Crystal  Symmetry  System  Theory  Remark  Result  observed
Co2NiCu2  P3m1  +0.75% uniaxial strain along [0001]  PBEsol  -  maximum local spin moment 1.622 Bohr magnetons; uniaxial stress (+ tensile, − compressive) 2.293 GPa  -
CO6Si2  C2  -  LDA  -  volume 10.1 A^3/atom  -
O2Ti  P6222  biaxial ε∥ = +2%, (10-10) plane  PBE  doubtful  electron effective mass m* 1.19 m_0  unstrained O2Ti (anatase, I41/amd): electron mass = 1 m_e (single crystal)
YLaN2  P4/mmm  on the lattice of YLuN2  PBE  -  average DOS within approximately ±0.2 eV of the Fermi level 0.253 states/eV per atom; average Fermi velocity 4.219 10⁵ m/s  -
ordered ReS1.25Te0.75  Pm  -  r²SCAN+rVV10  doubtful: it includes the strain energy of another functional's geometry  enthalpy of formation -0.24 eV atom⁻¹  -
AlGaO3  Pmn21  -  PBE+D3(BJ)  doubtful  directionally averaged hole effective mass (harmonic mean) 2.540 m_0  -
fcc Pd  -  -  SCAN  -  elastic modulus C44 65.92 GPa; ν (Hill average) 0.399; polycrystalline P-wave velocity 4.639 km/s; aggregate shear-wave velocity VS 1.904 km/s; Debye temperature from elastic wave velocities 261.4 K  C44 = 71.6 GPa (fcc), Poisson's ratio = 0.375, longitudinal speed of sound = 4372 m/s (polycrystal, 293 K), transverse speed of sound = 1.958 km/s (298 K, quasi-isotropic), Debye temperature = 270 K (resistivity, Bloch-Grüneisen fit, high-temperature value (theta/3 to theta))
SSeZr  -  freestanding sheet  HSE03  doubtful  E_vac − E_VBM 6.13 eV  -
Si2Sn  I-4m2  biaxial ε∥ = +1.6%, (110) plane  GFN1-xTB (tight binding)  -  strain energy 3.784 meV per atom; average in-plane stress (tensile positive) 1.495 GPa  -
BeZnTe2  P3m1  -  PBEsol  -  computed Eg^dir 1.827 eV  -
HfO8Sn3  Pm  under uniaxial strain of +1.6% in the [100] direction, other dimensions fixed  PBE0  -  computed band gap 4.50 eV  -
CdPt3  Pm-3m  -  PBEsol  -  average DOS within approximately ±0.2 eV of the Fermi level 0.904 states/eV per atom; average Fermi velocity 4.377 10⁵ m/s; GH 63.56 GPa; polycrystalline Young's modulus (Hill) 174.3 GPa; elastic modulus C11 278.6 GPa; elastic modulus C12 198.8 GPa  -
MgSc2  P63/mmc  -  r²SCAN  -  enthalpy of formation 0.02 eV atom⁻¹  -
Au2CdLiPt4  Pmmm  -  PET-MAD-S 1.6 (machine-learned potential)  -  GH 42.54 GPa; polycrystalline Young's modulus (Hill) 116.6 GPa  -
Ga4Mo  Immm  under an applied pressure of 8 GPa  PET-OMat-S (machine-learned potential)  -  volume 16.4 A^3/atom  -
B12GeLa  P4/mmm  -  MACE-MPA-0 (machine-learned potential)  without LO-TO splitting  highest phonon wavenumber at q = 0 (without LO–TO splitting) 1261 cm⁻¹  -